According to PBEsol, the neutral Hg vacancy (V_Hg) (site 1 of 4) in CdHg4S2Se3 in Imm2 (relative to the pure elements, supercell of 30 atoms) has a defect formation energy of 2.4 eV. At the r²SCAN+SOC level, a neutral In antisite on the Mg site (In_Mg) (next to 1 Ga, 7 In and 4 Mg) in Mg4In3Ga2 in C2/m (relative to the pure elements, supercell of 36 atoms) (remark: doubtful: it includes the strain energy of another functional's geometry) shows a defect formation energy of 0.3 eV. According to HSE06, the neutral Zr vacancy (V_Zr) in ordered Zr0.5Ti1.5C in P-3m1 (relative to the pure elements, supercell of 36 atoms) (remark: doubtful: it includes the strain energy of another functional's geometry) has a defect formation energy of 5.0 eV. At the MACE-MPA-0 (machine-learned potential) level, a neutral Li interstitial in Sc2PAs in P4/mmm (32-atom cell, from the pure elements) shows a defect formation energy of 0.5 eV. According to r²SCAN, a neutral In vacancy in MgIn2Se4 in Fd-3m (28-atom cell, from the pure elements) has a defect formation energy of 5.2 eV. At the PBEsol level, the neutral O vacancy (V_O) (site 3 of 3) in Sc5CO5 in C2/m (relative to the pure elements, supercell of 33 atoms) shows a defect formation energy of 6.7 eV. According to HSE06, a neutral Cu vacancy (site 2 of 3) in RuCu3Al4 in P4/mmm (32-atom cell, from the pure elements) (remark: doubtful: it includes the strain energy of another functional's geometry) has a defect formation energy of 0.3 eV. According to r²SCAN+rVV10, a neutral Nb vacancy in Nb2V3Al in R-3m (24-atom cell, from the pure elements) (remark: doubtful: it includes the strain energy of another functional's geometry) has a defect formation energy of 4.5 eV.